AuCrS2 (space group R-3m, #166), (10-10) in-plane biaxial strain of -1% by WC -> magnetic moment per atom 0.0 μB per atom
Mg3Al2O6 (space group R3m) by r2SCAN meta-GGA -> hole conductivity effective mass (directional harmonic mean) 2.951 m_e
La4Y2SnSiC2 (space group I4/mmm, #139) by r2SCAN meta-GGA -> density 5.721 g/cm3, average nearest-neighbor distance 2.728 Å, cell length a 7.320 Å, unit cell dimension c 9.797 Å, average bond length from Y to its 2 closest atoms 2.449 Å, average bond length from La to its 2 closest atoms 2.588 Å
Co4ZrTaSi4 (space group Cmmm), -1.6% biaxial strain in the (001) plane by r2SCAN meta-GGA (remark: without LO-TO splitting) -> ω_max(Γ) 579 cm-1